First-principles data

Formula  Space group  Theory  Result
Sc2Mn2Ga2C  C2/m  DFT (r2SCAN)  second-order elastic constant C11 157 GPa; second-order elastic constant C12 56.1 GPa; second-order elastic constant C13 42.0 GPa; second-order elastic constant C22 165 GPa; second-order elastic constant C23 74.6 GPa; second-order elastic constant C33 168 GPa
PbCu2SiS4  P3221  r²SCAN with spin–orbit coupling  VB spin splitting 8 meV; k-linear spin-splitting coefficient of the valence band 0.12 eV Å; spin-orbit-induced spin splitting in the conduction band 590 meV